* KAs<sub>4</sub>O<sub>6</sub>Br (P6/mmm, #191): r2SCAN+rVV10 average phonon frequency of the K atoms 90 1/cm, average phonon frequency of the As atoms 227 1/cm, average phonon frequency of the O atoms 449 1/cm, average phonon frequency of the Br atoms 67 1/cm